Computed values

- trigonal C6NbSi3Ti2 in P3m1: r2SCAN unit-cell parameter a 3.201 angstrom, c-axis length 16.13 angstrom